First-principles data

La2YScO6 [P-6m2, no. 187] by PBEsol -> ε(0) 20.2
Rb2NaLiCu2As2 [Pm, no. 6] by PBEsol (remark: doubtful) -> ε(0) 14.0
NaLiH2Se2 [Pnn2, no. 34] by r2SCAN -> ε(0) 6.7
RbLaTl2Br6 [R3, no. 146] by PBEsol -> ε(0) 8.6
YRhZn3Cd [R3m, no. 160] by PBEsol (remark: doubtful) -> ε(0) 61.2
CaZnP [C2/m] by PBEsol (remark: doubtful) -> ε(0) 18.8
Ca4PoTe3 [Pm-3m, no. 221] by PBEsol -> ε(0) 12.8
Cs4Na2Li2TeSe3 [Fmm2, no. 42] by PBEsol -> ε(0) 11.3
Sc2AlIn3N6 [P31m, no. 157] by PBEsol -> ε(0) 12.3
BaAgCuS2 [Cmme, no. 67] by PBEsol (remark: doubtful) -> ε(0) 20.8
Ca3SO5 [Imm2, no. 44] by PBEsol -> ε(0) 11.0
CuAgAl2S3Te [P1] by PBEsol (remark: doubtful) -> ε(0) 9.6